Simulation summary

HSE06 run on CuAgBi2O4 (space group C2/m) finished: average bond length from Ag to its 2 closest atoms = 2.062 angstrom
r²SCAN run on triclinic Cs₂KRbAgAuP₂ (space group P1, #1) finished: average bond length from Ag to its 2 closest atoms = 2.446 angstrom